According to r²SCAN+D4, hexagonal CaSrNCl (P-6m2) has a volume of 20.8 Å³ per atom.
At the AM05 level, rhombohedral lanthanum iron zinc oxide (La2FeZnO6) (R-3) (under 10 GPa) shows a mean density of states in a window of roughly ±0.2 eV centred on E_F of 0.559 states/eV per atom, a spin polarization near E_F of -100 % and a maximum local spin moment of 1.677 μ_B.
According to DFT-PBEsol, Sc2InN3 (Immm) (+0.8% biaxial strain in the (010) plane) has a lowest optical-branch frequency at the BZ center (negative for an imaginary mode) of 128.4 1/cm, an isotropic average of the lattice thermal conductivity tensor at 300 K of 12.54 W/m-K and a κ_l,avg (300 K, no isotope scattering) of 12.55 W/m-K.
At the r²SCAN+rVV10 level, BSeCl (Amm2) (+2% uniaxial strain along [010], other dimensions held) shows a strain energy of 0.355 meV per atom and an applied uniaxial stress (σ > 0 for tension) of 0.302 GPa.
At the DFT-PBEsol level, orthorhombic Sc4Se3O4 (Amm2) shows a ΔH_f of -2.72 eV atom⁻¹.
At the DFT-PBEsol level, tetragonal intermetallic Ti2Ir (I4/mcm) (remark: doubtful: the cell is unstable against strain in DFT) shows a C11 of 177.8 GPa, a C12 of 199.3 GPa, a C13 of 83.26 GPa, a C33 of 282.3 GPa and a C44 of 40.34 GPa.
According to PBEsol+D3(BJ), rhombohedral MgCaAsCl (R-3m) (remark: doubtful: it relaxed to a cell whose proportions differ from the given one's by over 8%; without LO-TO splitting) has a top zone-centre optical mode of 304 1/cm.
At the DFT-r2SCAN level, tetragonal tungsten niobium antimonide (W2NbSb) (P4_2/mmc) shows a mean density of states in a window of roughly ±0.2 eV centred on E_F of 0.493 states/eV per atom.
According to CHGNet 0.3.0 (machine-learned potential), Ir4Cu3 (R3) (remark: without LO-TO splitting) has a top zone-centre optical mode of 186 1/cm.
At the AM05 level, tetragonal intermetallic W3Cr5 (P4/mmm) shows a volume of 12.9 Å³ per atom.
At the DFT-PBEsol level, BaAg2SnS4 (I222) (-3.6% uniaxial strain along [010]) shows a calculated E_g^dir of 0.642 eV.
According to DFT-r2SCAN, rhombohedral ZnBeSTe (R3m) (-0.8% [0001] uniaxial strain) has a volume of 21.3 Å³ per atom.
At the DFT (LDA) level, monoclinic Se2I (C2/m) shows a lowest optical-branch frequency at the BZ center (negative for an imaginary mode) of 42.31 1/cm.
According to vdW-DF-cx, In2GeTe (I-42d) (+1.6% biaxial strain in the (001) plane) has a strain energy of 1.953 meV per atom and an average in-plane stress (σ_xx + σ_yy)/2 (tensile > 0) of 0.756 GPa.
At the PBEsol+SOC level, MoSi2-type AlAu2 (I4/mmm) (ε_biax = -1% in the (001) plane) shows a lowest optical-branch frequency at the BZ center (negative for an imaginary mode) of 91.73 1/cm.
According to DFT-PBEsol, monoclinic Sn3Ge2Si7 (Cm) has a polycrystalline transverse sound velocity of 3.042 km s⁻¹ and a Debye temperature Θ_D from the average sound velocity of 351.8 K.
According to DFT-PBEsol, monoclinic Cd6SeTe3S2 (C2) has a volume of 24.0 Å³ per atom.
According to PET-OMat-S (machine-learned potential), trigonal MoRuSi4C6 (P3m1) (remark: without LO-TO splitting) has a top zone-centre optical mode of 798 1/cm.
At the MACE-MPA-0 (machine-learned potential) level, tetragonal La2MgSiO6 (I4/m) shows a volume of 11.3 Å³ per atom.
According to DFT (LDA), monoclinic silver tin fluoride (Ag3SnF7) (Cm) has a calculated band gap E_g of 0.49 eV.
At the PET-OMAD-S (machine-learned potential) level, HfSi5Mo2Ru4 (I4/mmm) (remark: without LO-TO splitting) shows a top zone-centre optical mode of 392 1/cm.
According to DFT-PBEsol, orthorhombic scandium bismuth sulfide (Sc3Bi2S) (Immm) (remark: without LO-TO splitting) has a top zone-centre optical mode of 298 1/cm.
At the DFT (LDA) level, tetragonal ordered MnFe2Al1.5In1.5 (I4/mmm) shows a magnetic moment of 1.09 Bohr magnetons per atom.
According to DFT-HSE06, tetragonal ordered Rb0.5Na0.5LiSe (P4mm) (remark: doubtful: it includes the strain energy of another functional's geometry) has a ΔH_f of -1.27 eV atom⁻¹.